Simulation summary

MgBi2SnO6 (space group Cm)
functional: DFT (PBE)
volume: 14 Å³/atom

Ag11CuSn4 (space group Fmm2)
functional: PBE+D3(BJ)
remark: doubtful: it includes the strain energy of another functional's geometry
formation energy: 0.0 eV/atom

MnZn2O3 (space group Immm)
functional: PBE+U
formation energy: -1.7 eV/atom

2H-silicon carbide (space group P6_3mc), [0001], [1-100] shear strain component = +1.12%
functional: DFT (PBEsol)
static dielectric constant: 11
experiment: unstrained SiC (phase not stated): static permittivity = 10.2 (at low temperatures)